DFT results

formula  symmetry  system  functional  remark  result  experiment
AlZr  P-6m2  (11-20) surface, 10.8 Å film  DFT (PBE)  -  surface energy 1.3 J/m²  -
LiNbO3-type lithium tantalate  -  neutral Ta antisite on the Li site, supercell size: 40 atoms  DFT (LDA)  doubtful: the moment doesn't fit the electron count, so bands are partly filled on this k-mesh  net spin moment of the cell 1.836 μB; largest spin moment on one atom 0.619 μB  -
Heusler Co2MnSi  -  (110) facet, d_slab = 3.9 Å  DFT (PBEsol)  -  density of states within about 0.2 eV of the Fermi level 0.893 states/eV per atom; spin polarisation near the Fermi level 8.29 %; largest spin moment on one atom 3.287 μB  -
monoclinic BiSbTe3  No. 12  nanosheet, number of layers: 2  vdW-DF-cx  -  electron affinity 4.5 eV  -
rhombohedral FeVBr6  No. 146  nanosheet, number of layers: 2  rev-vdW-DF2  not the ground state  work function 6.0 eV  -
monoclinic Nb2SeS3Br4  No. 8  nanosheet, number of layers: 3  r2SCAN+D3(BJ)  -  ionization potential 5.7 eV  -
tetragonal NiZr2  No. 140  (101) facet, d_slab = 4.0 Å  DFT (PBE)  -  density of states within about 0.2 eV of the Fermi level 1.158 states/eV per atom  -
cubic actinium dihydride (AcH2)  No. 225  F-for-H substitution, on 1 of 32 sublattice sites  PET-MAD-S 1.6 (machine-learned potential)  -  substitution energy -5.0 eV  -
silicon dioxide (SiO2)  -  (0001) slab, thickness t ≈ 7 Å  rSCAN  -  calculated smallest direct gap 4.213 eV  -
Ti3MoN2  Imm2  (010) surface, 4.2 Å film  DFT (r2SCAN)  -  surface energy 1.9 J/m²  -
triclinic Al3Pt3PdGe  No. 1  -  DFT (PBE)  -  density of states within about 0.4 eV of the Fermi level 0.234 states/eV per atom  -
TiS  P-6m2  (11-20) surface, 4.9 Å film  DFT (PBE)  -  mean distance to the nearest neighbour 2.439 Å; distance between the film's outermost nuclei 3.689 Å; shortest distance between two atoms 2.416 Å  -
Sc3Pb  I4/mmm  -  rVV10  doubtful: it includes the strain energy of another functional's geometry  formation energy -0.2 eV per atom  -
orthorhombic La4PbSrO8  No. 38  -  MACE-MPA-0 (machine-learned potential)  -  highest zone-centre vibration of the computed cell 490.3 cm⁻¹  -
tetragonal PdLi2H4  No. 139  neutral Pd antisite on the Li site, 28 atoms per supercell, pure elements as reference  rev-vdW-DF2  doubtful: it includes the strain energy of another functional's geometry  formation energy 2.4 eV  -
face-centered cubic tin  -  (110) facet, d_slab = 5.1 Å  DFT (r2SCAN)  -  work function 4.3 eV  Sn (I41/amd): work function = 4.38 eV (clean surface in vacuum)
Pt3Ag2  C2/m  (001) surface, 13.5 Å film  DFT (r2SCAN)  -  work function 4.4 eV  -
tetragonal TiPbSr2O6  No. 87  -  DFT (PBEsol)  -  lattice constant a 5.650 Å; lattice constant c 8.223 Å; density 6.658 g/cm³; mean distance to the nearest neighbour 2.094 Å; mean distance from Sr to its 8 nearest neighbours 2.696 Å  -
rock-salt barium sulphide  No. 225  As-for-S substitution, on 1 of 16 sublattice sites  DFT (PBEsol)  -  lattice constant a 6.379 Å; mean distance from the doped site to its 6 nearest neighbours 3.251 Å; change in volume per atom 0.808 %  -
tetragonal Al4ThC4  No. 87  Hg-for-Al substitution, on 1 of 12 sublattice sites  DFT (r2SCAN)  -  lattice constant a 8.298 Å; lattice constant c 3.357 Å; mean distance from the doped site to its 4 nearest neighbours 2.319 Å; change in volume per atom 2.609 %  -
MoReS3Se  Pm  -  r2SCAN+D3(BJ)  -  volume 18 Å³ per atom  -
rhombohedral ordered Hf0.5Zr0.5C  No. 166  neutral C monovacancy, 28 atoms per supercell, pure elements as reference  DFT (PBE)  doubtful: it includes the strain energy of another functional's geometry  formation energy 1.3 eV  -
orthorhombic MoW5  No. 65  (010) facet, d_slab = 4.5 Å  r2SCAN+SOC  doubtful: it includes the strain energy of another functional's geometry  surface energy 3.3 J/m²  -
monoclinic PtPd3Ge2Si2  No. 6  -  DFT (PBE)  -  density 9.334 g/cm³; mean distance to the nearest neighbour 2.475 Å; lattice constant a 5.698 Å; lattice constant b 3.601 Å; lattice constant c 6.207 Å; β of the conventional cell 90.25 °  -